crystal  space group  case  method  remark  result
4H-SiC  P63mc  Cl on C's site next to a vacancy of C, 4H polytype, charge +3, on the C site with 4 Si at 1.89 Å and the C site with 4 Si at 1.88 to 1.90 Å, atom: Cl with 4 Si at 2.24 to 2.61 Å, part of the defect  DFT (r2SCAN)  the vacancy's electrons may be shared out unevenly  Bader charge of Cl (ground state) -0.91 e
(10-10)-oriented AlN whose outermost Al atoms each carry one NH2 and whose outermost N atoms each carry one H  -  Cl atom (bonded to Si; one of 2 alike) of intact adsorbed SiCl4, coverage 1.08 per nm²  r2SCAN on r2SCAN+rVV10 geometries  -  Bader charge of Cl (ground state) -0.74 e; Bader charge of Cl (with the core hole, counting its charge) 0.02 e; adsorbate's gain of Bader electrons with the core hole (which overstates the charge transfer) 0.15
hydroxylated monoclinic HfO2(-111), with 2.3 terminal OH and 2.3 bridging OH per nm²  -  Cl atom (bonded to S, and to Hf of the surface) of intact adsorbed SOCl2, coverage 0.76 per nm²  r2SCAN on r2SCAN+rVV10 geometries  partly dissociated, with a bond stretched by over 18%; at best metastable, as a reacted form is lower  Bader charge of Cl (ground state) -0.47 e; Bader charge of Cl (with the core hole, counting its charge) 0.09 e; adsorbate's gain of Bader electrons with the core hole (which overstates the charge transfer) 0.23
β-Si3N4(0001) with 6.0 F and 6.0 NH per nm²  -  Cl atom (bonded to Al; accepting an H bond from N) of intact adsorbed AlMe2Cl, coverage 0.67 per nm²  r2SCAN on r2SCAN+rVV10 geometries  -  Bader charge of Cl (ground state) -0.81 e; Bader charge of Cl (with the core hole, counting its charge) 0.00 e; adsorbate's gain of Bader electrons with the core hole (which overstates the charge transfer) 0.08
bare Co(0001)  -  Cl atom (bonded to 3 Co of the surface; one of 3 alike) of reacted InCl3 (split into In (on Co) and 3 × Cl (on Co)), coverage 1.19 per nm²  r2SCAN on r2SCAN+rVV10 geometries  other products may be lower  Bader charge of Cl (ground state) -0.57 e; Bader charge of Cl (with the core hole, counting its charge) -0.06 e; adsorbate's gain of Bader electrons with the core hole (which overstates the charge transfer) 0.59; range of the initial-state Cl 2p3/2 shifts over the like atoms (highest less lowest) 0.06 eV